Calculations on Y4AsN3 in Pm-3m with HSE12 (remark: doubtful: the cell and its end members may not have kept one structure) yield a mixing enthalpy with respect to Fm-3m YN and Fm-3m YAs of 446.7 meV/atom. With DFT (PBEsol), we obtain for Y2AsN in P4/mmm (remark: doubtful: the cell and its end members may not have kept one structure) a mixing enthalpy with respect to Fm-3m YN and Fm-3m YAs of 455.7 meV/atom.